Simulation summary

Crystal; Space group; System; Method; Remark; Result; experiment
IrAsI; P3m1; sheet, 1 layer; PBE+D3(BJ); doubtful; work function Φ 4.43 eV; -
Hg2SeTe; Pmc21; (010) surface, 7.7 Å film; PBE+D4; -; EA 4.43 eV; -
InAlS3; R32, rhombohedral; -; WC; -; m_e* 0.13 m_e; -
GeSi2N4; R3m; neutral Si vacancy (4-fold site), 28-atom cell; PBE; doubtful; "total spin moment per cell 0.228 μB; largest local magnetic moment (spin contribution) 0.050 μB"; -
SrCaMg4; P6_3mc, hexagonal; -; PBEsol; -; calculated band gap E_g 0.00 eV; -
Ruddlesden–Popper Sr3Ti2O7; -; Ta_Ti, substitution level 1/4; vdW-DF-C09; doubtful; "total spin moment per cell 0.069 μB; largest local magnetic moment (spin contribution) 0.112 μB"; -
ZrTaC2; R-3m; (10-10) surface, 3.7 Å film; PBEsol; -; surface energy σ 3.13 J/m2; -
Ba2CaB2O6 (100) surface; C2/m, monoclinic; 8.4 Å thick film; MACE-MPA-0 (machine-learned potential); -; surface energy σ 0.89 J/m2; -
Co2Pd (11-20) surface; P-3m1, trigonal; 6.6 Å thick film; r²SCAN; -; calculated band gap E_g 0.00 eV; -
BiAs3Al4O12; R3m, rhombohedral; -; PBE; -; "m_h* (harmonic average over directions) 1.465 m_e; excess enthalpy over a mechanical mixture of R3m BiAlO3 and R3m AsAlO3 11.73 meV/atom"; -
B1 YN (110) surface; -; 5.1 Å thick film; PBEsol; -; calculated band gap E_g 0.00 eV; bulk YN (Fm-3m): band gap 1.5 eV
alpha-WSi2 (110) surface; -; 11.3 Å thick film; PBEsol; -; "⟨d_NN⟩ 2.534 angstrom; geometric slab thickness excluding atomic radii 9.139 angstrom; shortest interatomic contact 2.494 angstrom"; -
PtNiSi2 (100) surface; Pmn2_1, orthorhombic; 3.5 Å thick film; r²SCAN; doubtful: it includes the strain energy of another functional's geometry; surface energy σ 1.66 J/m2; -
cubic AlP; -; -; HSE06; doubtful: the pseudopotential, basis or grid may have caused an error; calculated band gap E_g 2.45 eV; band gap 2.45 eV (300 K, indirect)
BaSrO2; P4/mmm, tetragonal; -; PBE+D3(BJ); -; m_h* (harmonic average over directions) 0.898 m_e; -
Fe2Co (010) surface; Fmmm, orthorhombic; 4.0 Å thick film; MEAM (force field); -; surface energy σ 2.27 J/m2; -
SnSi5; Imm2; (010) surface, 17.8 Å film, hydrogen-capped; LDA; -; EA 3.87 eV; -
Janus PtSSe; P3m1; sheet, 1 layer; r²SCAN; doubtful; EA 4.87 eV; -
Pb3Ge2Si; P3m1, trigonal; V_Pb^× (next to 4 Ge), 24 atoms per supercell; r²SCAN; -; DOS within ~0.4 eV of E_F 0.280 states/eV per atom; -
NaNO2; Imm2; -; HSE06@PBE; -; calculated electronic gap between occupied and empty levels 4.347 eV; -
Na3AgLi4S4; P-43m, cubic; -; PET-OMAD-S (machine-learned potential); -; "polycrystalline shear modulus in the Voigt-Reuss-Hill approximation 9.91 GPa; E_Hill 27.24 GPa; highest zone-center phonon frequency of the computed cell 347.9 cm-1; excess enthalpy over a mechanical mixture of F-43m NaLiS and F-43m AgLiS 5.387 meV/atom; Hill-averaged Poisson ratio 0.374; polycrystalline longitudinal elastic wave velocity v_l 4.472 km/s"; -
W2Mo (001) surface; I4/mmm, tetragonal; 4.7 Å thick film; LDA; -; DOS within ~0.2 eV of E_F 2.011 states/eV per atom; -
hexagonal diamond Sn (10-11) surface; P6_3/mmc, hexagonal; d_slab = 8.8 Å, hydrogen termination; PBE+D3(BJ); -; E_vac − E_VBM 4.65 eV; -
ScInN2; C2/m, monoclinic; -; PBEsol; -; E_f -0.94 eV/atom; -
SiGeCO6; P2; -; revPBE+D3(BJ); doubtful; m_h* (harmonic average over directions) 2.956 m_e; -
TiTaRuCo (110) surface; P4mm, tetragonal; 6.4 Å thick film; PBEsol; -; calculated band gap E_g 0.00 eV; -
WGeSi; I4mm, tetragonal; B_i^×, 27 atoms per supercell; PBEsol; -; greatest distance moved by any host atom 0.263 angstrom; -
ilmenite MgSnO3; -; -; RPBE; -; calculated band gap E_g 2.93 eV; MgSnO3 (phase not stated): optical gap 3.38 eV (film, direct allowed, spray-deposited from 1:1 Mg:Sn solution, annealed at 500 C, Tauc plot)
MgCdS2; R-3m; Ga substituting for Cd, 1 in 7; PBEsol; -; substitutional energy 0.59 eV; -
Al7InGa2P10; Pm, monoclinic; -; MACE-MPA-0+D3(BJ) (machine-learned potential); -; E_f -0.50 eV/atom; -
SnSiO4; -; slab cut parallel to the (010) plane, t_film ≈ 10 Å, surface ∥ parent {110}_tet; WC; -; EA 6.06 eV; -
rock-salt InAs (001) surface; -; 8.5 Å thick film; PET-MAD-S 1.6 (machine-learned potential); -; surface energy σ 0.42 J/m2; InAs (F-43m): surface energy 0.43 J/m² (single crystal, (110) face, indentation)